Rb2PtC2 (No. 164) was studied in r2SCAN, where its electron DOS effective mass equals 1.0 m_e, its electron effective density of states (Nc) at 300 K equals 2.5e+19 cm⁻³, its splitting between the lowest and second-lowest conduction bands equals 0.89 eV, its m_h* equals 0.48 m_e, its density-of-states mass m_d* for holes equals 11 m_e and its effective DOS N_v (T = 300 K) equals 8.9e+20 cm⁻³. La2NiTiO6 (P21/c) was studied in r2SCAN+U, where its electron DOS effective mass equals 9.9 m_e, its electron effective density of states (Nc) at 300 K equals 7.8e+20 cm⁻³, its CB1–CB2 separation within the CBM spin channel equals 0.00 eV, its m_h* equals 6.7 m_e, its density-of-states mass m_d* for holes equals 11 m_e and its effective DOS N_v (T = 300 K) equals 9e+20 cm⁻³. Within r2SCAN, Y2CuGe2O8 (No. 8) is found to have an electron DOS effective mass of 12 m_e, an electron effective density of states (Nc) at 300 K of 9.9e+20 cm⁻³, a CB1–CB2 separation within the CBM spin channel of 0.00 eV, a m_h* of 9.4 m_e, a density-of-states mass m_d* for holes of 12 m_e and an effective DOS N_v (T = 300 K) of 1.1e+21 cm⁻³. Tl2Pb(TeO3)2 (No. 166) was studied in r2SCAN+rVV10, where its electron DOS effective mass equals 1.0 m_e, its electron effective density of states (Nc) at 300 K equals 2.6e+19 cm⁻³, its splitting between the lowest and second-lowest conduction bands equals 0.40 eV, its m_h* equals 2.0 m_e, its density-of-states mass m_d* for holes equals 3.6 m_e and its effective DOS N_v (T = 300 K) equals 1.7e+20 cm⁻³. Within r2SCAN+rVV10, RbMg4Bi2As (P4/mmm) is found to have an electron DOS effective mass of 0.23 m_e, an electron effective density of states (Nc) at 300 K of 2.8e+18 cm⁻³, a splitting between the lowest and second-lowest conduction bands of 0.37 eV, a m_h* of 0.41 m_e, a density-of-states mass m_d* for holes of 1.3 m_e and an effective DOS N_v (T = 300 K) of 3.7e+19 cm⁻³. Within r2SCAN+U, MnCr(PO4)2 (P21/m) is found to have an electron DOS effective mass of 6.3 m_e, an electron effective density of states (Nc) at 300 K of 3.9e+20 cm⁻³, a CB1–CB2 separation within the CBM spin channel of 1.60 eV, a m_h* of 7.7 m_e, a density-of-states mass m_d* for holes of 8.3 m_e and an effective DOS N_v (T = 300 K) of 6e+20 cm⁻³. Within r2SCAN, Na2Mn2TiS6 (No. 12) is found to have an electron DOS effective mass of 6.4 m_e, an electron effective density of states (Nc) at 300 K of 4.1e+20 cm⁻³, a CB1–CB2 separation within the CBM spin channel of 0.15 eV, a m_h* of 2.9 m_e, a density-of-states mass m_d* for holes of 6.1 m_e and an effective DOS N_v (T = 300 K) of 3.8e+20 cm⁻³. Within r2SCAN+U, BaMnF4 (No. 141) is found to have an electron DOS effective mass of 0.65 m_e, an electron effective density of states (Nc) at 300 K of 1.3e+19 cm⁻³, a CB1–CB2 separation within the CBM spin channel of 1.77 eV, a m_h* of 10 m_e, a density-of-states mass m_d* for holes of 27 m_e and an effective DOS N_v (T = 300 K) of 3.5e+21 cm⁻³. RbGaH2AsO4F3 (No. 15) was studied in r2SCAN, where its electron DOS effective mass equals 0.55 m_e, its electron effective density of states (Nc) at 300 K equals 1e+19 cm⁻³, its splitting between the lowest and second-lowest conduction bands equals 1.66 eV, its m_h* equals 14 m_e, its density-of-states mass m_d* for holes equals 14 m_e and its effective DOS N_v (T = 300 K) equals 1.3e+21 cm⁻³. Within r2SCAN+rVV10, Na2TlAcBr6 (No. 146) is found to have an electron DOS effective mass of 1.6 m_e, an electron effective density of states (Nc) at 300 K of 5.1e+19 cm⁻³, a splitting between the lowest and second-lowest conduction bands of 0.35 eV, a m_h* of 4.4 m_e, a density-of-states mass m_d* for holes of 6.8 m_e and an effective DOS N_v (T = 300 K) of 4.4e+20 cm⁻³. Within r2SCAN, LaAs5 (No. 11) is found to have an electron DOS effective mass of 0.69 m_e, an electron effective density of states (Nc) at 300 K of 1.4e+19 cm⁻³, a splitting between the lowest and second-lowest conduction bands of 0.24 eV, a m_h* of 0.66 m_e, a density-of-states mass m_d* for holes of 0.77 m_e and an effective DOS N_v (T = 300 K) of 1.7e+19 cm⁻³. CsBaFe2Br8 (No. 1) was studied in r2SCAN+U+rVV10, where its electron DOS effective mass equals 12 m_e, its electron effective density of states (Nc) at 300 K equals 1.1e+21 cm⁻³, its CB1–CB2 separation within the CBM spin channel equals 0.02 eV, its m_h* equals 27 m_e, its density-of-states mass m_d* for holes equals 9.4 m_e and its effective DOS N_v (T = 300 K) equals 7.3e+20 cm⁻³. KCeAgS3 (No. 63) was studied in r2SCAN+rVV10, where its electron DOS effective mass equals 34 m_e, its electron effective density of states (Nc) at 300 K equals 5e+21 cm⁻³, its splitting between the lowest and second-lowest conduction bands equals 0.00 eV, its m_h* equals 2.3 m_e, its density-of-states mass m_d* for holes equals 5.0 m_e and its effective DOS N_v (T = 300 K) equals 2.8e+20 cm⁻³. NaLi2BP2O8 (P-1) was studied in r2SCAN, where its electron DOS effective mass equals 0.58 m_e, its electron effective density of states (Nc) at 300 K equals 1.1e+19 cm⁻³, its splitting between the lowest and second-lowest conduction bands equals 1.94 eV, its m_h* equals 4.8 m_e, its density-of-states mass m_d* for holes equals 5.1 m_e and its effective DOS N_v (T = 300 K) equals 2.9e+20 cm⁻³. Within r2SCAN+U+rVV10, EuFe2Br8 (No. 12) is found to have an electron DOS effective mass of 5.3 m_e, an electron effective density of states (Nc) at 300 K of 3.1e+20 cm⁻³, a CB1–CB2 separation within the CBM spin channel of 0.21 eV, a m_h* of 23 m_e, a density-of-states mass m_d* for holes of 11 m_e and an effective DOS N_v (T = 300 K) of 9.7e+20 cm⁻³. Within r2SCAN+rVV10, C16H12N2NiO5 (No. 2) is found to have an electron DOS effective mass of 5.4 m_e, an electron effective density of states (Nc) at 300 K of 3.2e+20 cm⁻³, a CB1–CB2 separation within the CBM spin channel of 0.07 eV, a density-of-states mass m_d* for holes of 19 m_e, an effective DOS N_v (T = 300 K) of 2.1e+21 cm⁻³ and a spacing between the uppermost valence band and the next one of like spin of 0.43 eV. CsLaZnSe3 (No. 63) was studied in r2SCAN+rVV10, where its electron DOS effective mass equals 0.42 m_e, its electron effective density of states (Nc) at 300 K equals 6.9e+18 cm⁻³, its splitting between the lowest and second-lowest conduction bands equals 0.36 eV, its m_h* equals 1.2 m_e, its density-of-states mass m_d* for holes equals 2.4 m_e and its effective DOS N_v (T = 300 K) equals 9.4e+19 cm⁻³. BaAgInP2 (C2/m) was studied in r2SCAN+rVV10, where its electron DOS effective mass equals 0.19 m_e, its electron effective density of states (Nc) at 300 K equals 2.1e+18 cm⁻³, its splitting between the lowest and second-lowest conduction bands equals 0.63 eV, its m_h* equals 0.56 m_e, its density-of-states mass m_d* for holes equals 0.95 m_e and its effective DOS N_v (T = 300 K) equals 2.3e+19 cm⁻³. Li2MnNpS4 (No. 10) was studied in r2SCAN, where its electron DOS effective mass equals 14 m_e, its electron effective density of states (Nc) at 300 K equals 1.2e+21 cm⁻³, its CB1–CB2 separation within the CBM spin channel equals 0.01 eV, its m_h* equals 1.4 m_e, its density-of-states mass m_d* for holes equals 2.7 m_e and its effective DOS N_v (T = 300 K) equals 1.1e+20 cm⁻³. C21H25NO6 (P1) was studied in r2SCAN+rVV10, where its electron DOS effective mass equals 15 m_e, its electron effective density of states (Nc) at 300 K equals 1.5e+21 cm⁻³, its splitting between the lowest and second-lowest conduction bands equals 1.03 eV, its m_h* equals 15 m_e, its density-of-states mass m_d* for holes equals 12 m_e and its effective DOS N_v (T = 300 K) equals 1.1e+21 cm⁻³. CsCaTiCl6 (No. 5) was studied in r2SCAN+U+rVV10, where its electron DOS effective mass equals 7.2 m_e, its electron effective density of states (Nc) at 300 K equals 4.8e+20 cm⁻³, its CB1–CB2 separation within the CBM spin channel equals 0.04 eV, its energy separation to the opposite-spin conduction band minimum equals 0.64 eV, its m_h* equals 17 m_e and its density-of-states mass m_d* for holes equals 5.9 m_e. Within r2SCAN+rVV10, NaBaHgAs (No. 216) is found to have an electron DOS effective mass of 1.3 m_e, an electron effective density of states (Nc) at 300 K of 3.5e+19 cm⁻³, a splitting between the lowest and second-lowest conduction bands of 1.59 eV, a m_h* of 0.66 m_e, a density-of-states mass m_d* for holes of 3.6 m_e and an effective DOS N_v (T = 300 K) of 1.7e+20 cm⁻³. Within r2SCAN, GaPO4 (P21) is found to have an electron DOS effective mass of 0.55 m_e, an electron effective density of states (Nc) at 300 K of 1e+19 cm⁻³, a splitting between the lowest and second-lowest conduction bands of 1.60 eV, a m_h* of 6.3 m_e, a density-of-states mass m_d* for holes of 17 m_e and an effective DOS N_v (T = 300 K) of 1.8e+21 cm⁻³. Li3PdSc3O8 (No. 166) was studied in r2SCAN, where its electron DOS effective mass equals 2.0 m_e, its electron effective density of states (Nc) at 300 K equals 7.1e+19 cm⁻³, its splitting between the lowest and second-lowest conduction bands equals 0.84 eV, its m_h* equals 3.2 m_e, its density-of-states mass m_d* for holes equals 12 m_e and its effective DOS N_v (T = 300 K) equals 9.8e+20 cm⁻³. HfFeRuGe (No. 216) was studied in r2SCAN, where its electron DOS effective mass equals 6.2 m_e, its electron effective density of states (Nc) at 300 K equals 3.9e+20 cm⁻³, its splitting between the lowest and second-lowest conduction bands equals 0.00 eV, its m_h* equals 0.21 m_e, its density-of-states mass m_d* for holes equals 0.49 m_e and its effective DOS N_v (T = 300 K) equals 8.5e+18 cm⁻³. Within r2SCAN, Li2PbCuF8 (No. 65) is found to have an electron DOS effective mass of 1.2 m_e, an electron effective density of states (Nc) at 300 K of 3.4e+19 cm⁻³, a CB1–CB2 separation within the CBM spin channel of 0.48 eV, a density-of-states mass m_d* for holes of 27 m_e, an effective DOS N_v (T = 300 K) of 3.6e+21 cm⁻³ and a spacing between the uppermost valence band and the next one of like spin of 0.73 eV. Within r2SCAN+rVV10, C4H7N9 (P21/c) is found to have an electron DOS effective mass of 9.1 m_e, an electron effective density of states (Nc) at 300 K of 6.9e+20 cm⁻³, a splitting between the lowest and second-lowest conduction bands of 0.00 eV, a m_h* of 32 m_e, a density-of-states mass m_d* for holes of 21 m_e and an effective DOS N_v (T = 300 K) of 2.4e+21 cm⁻³. Within r2SCAN, AgF3 (Im-3) is found to have an electron DOS effective mass of 3.9 m_e, an electron effective density of states (Nc) at 300 K of 1.9e+20 cm⁻³, a CB1–CB2 separation within the CBM spin channel of 0.00 eV, a m_h* of 0.53 m_e, a density-of-states mass m_d* for holes of 4.3 m_e and an effective DOS N_v (T = 300 K) of 2.2e+20 cm⁻³. Within r2SCAN+rVV10, C6H10N4O8S2Zn (No. 2) is found to have an electron DOS effective mass of 9.9 m_e, an electron effective density of states (Nc) at 300 K of 7.8e+20 cm⁻³, a splitting between the lowest and second-lowest conduction bands of 0.12 eV, a m_h* of 19 m_e, a density-of-states mass m_d* for holes of 17 m_e and an effective DOS N_v (T = 300 K) of 1.8e+21 cm⁻³. C11H16Cl3N3OV (P21) was studied in r2SCAN+rVV10, where its electron DOS effective mass equals 8.5 m_e, its electron effective density of states (Nc) at 300 K equals 6.2e+20 cm⁻³, its CB1–CB2 separation within the CBM spin channel equals 0.00 eV, its energy separation to the opposite-spin conduction band minimum equals 0.36 eV, its m_h* equals 27 m_e and its density-of-states mass m_d* for holes equals 11 m_e. Sr2(Se2O5)(SeO3) (No. 2) was studied in r2SCAN, where its electron DOS effective mass equals 5.1 m_e, its electron effective density of states (Nc) at 300 K equals 2.9e+20 cm⁻³, its splitting between the lowest and second-lowest conduction bands equals 0.49 eV, its m_h* equals 10 m_e, its density-of-states mass m_d* for holes equals 11 m_e and its effective DOS N_v (T = 300 K) equals 8.9e+20 cm⁻³. C8H18Br4Si2 (No. 2) was studied in r2SCAN+rVV10, where its electron DOS effective mass equals 2.7 m_e, its electron effective density of states (Nc) at 300 K equals 1.1e+20 cm⁻³, its splitting between the lowest and second-lowest conduction bands equals 0.39 eV, its m_h* equals 2.8 m_e, its density-of-states mass m_d* for holes equals 5.3 m_e and its effective DOS N_v (T = 300 K) equals 3.1e+20 cm⁻³.